DFT results

formula	symmetry	case	observed	method	result
xifengite (Fe5Si3)	-	W at the Fe position (15-fold site), on 1 of 20 sublattice sites	-	HISS	average DOS within approximately ±0.4 eV of the Fermi level 0.185 states/eV per atom; degree of spin polarisation around E_F -18.29 %; total spin moment per cell 40.48 Bohr magnetons; largest local spin magnetic moment μ_spin 2.731 Bohr magnetons
Al2FeTa6	P-62m	-	-	DFT (LDA)	average DOS within approximately ±0.4 eV of the Fermi level 0.623 states/eV per atom
InPt7	Fm-3m	Pb at the In position, on 1 of 4 sublattice sites	-	hybrid DFT (HSE06)	average DOS within approximately ±0.4 eV of the Fermi level 0.794 states/eV per atom
bcc Fe	Im-3m	-	ordered moment = 2.18 μB (for Fe, spin moment, 3d plus 4s, neutron diffraction)	DFT (r2SCAN)	average DOS within approximately ±0.4 eV of the Fermi level 0.777 states/eV per atom; degree of spin polarisation around E_F -64.89 %; largest local spin magnetic moment μ_spin 2.713 Bohr magnetons
CGe8Si	Imm2	-	-	DFT (LDA)	average DOS within approximately ±0.4 eV of the Fermi level 0.080 states/eV per atom
Al2C4TaTi5	P-3m1	neutral Ta vacancy, 48-atom simulation cell	-	DFT (PBEsol)	average DOS within approximately ±0.4 eV of the Fermi level 0.296 states/eV per atom
NiZn6	Cmcm	neutral Zn vacancy (next to 2 Ni and 9 Zn), 28-atom cell	-	DFT (LDA)	average DOS within approximately ±0.4 eV of the Fermi level 0.314 states/eV per atom
ordered TaW0.5Mo0.5S4	P3m1	-	-	optB88-vdW	average DOS within approximately ±0.4 eV of the Fermi level 0.332 states/eV per atom
SSc5Se3Si	Cm	-	-	HSE12s	average DOS within approximately ±0.4 eV of the Fermi level 0.369 states/eV per atom; mixing energy relative to Sc5SiSe4 and Sc5SiS4 in the I4/m structure 7.206 meV atom⁻¹
Sc2TeSe	P63/mmc	(11-20) surface, 9.7 Å film	-	DFT (PBEsol)	average DOS within approximately ±0.4 eV of the Fermi level 0.711 states/eV per atom
Ta3MoC2	P3m1	-	-	BEEF-vdW	average DOS within approximately ±0.4 eV of the Fermi level 0.346 states/eV per atom
Mn6IrCo	P-6m2	neutral Co-on-Mn antisite (site 2 of 2), 24-atom cell	-	hybrid DFT (HSE06)	average DOS within approximately ±0.4 eV of the Fermi level 0.698 states/eV per atom